DFT results

Q: What does diffusion Monte Carlo give for bixbyite In2O3 (on the r2SCAN structure)?
A: The cohesive energy per atom is 4.55 eV/atom.
Experimentally, In2O3 (Ia-3) has a cohesive energy of 4.46 eV per atom (heats of formation).

Task: estimate the r²SCAN result for BaLa2In2Se7 [Pbam].
Answer: cohesive energy per atom 4.42 eV/atom

Task: estimate the r²SCAN result for Tl2Cu2SnS4 [Ibam].
Answer: cohesive energy per atom 3.40 eV/atom

Task: estimate the r²SCAN result for cubic CsSnCl3 [Pm-3m].
Answer: cohesive energy per atom 3.18 eV/atom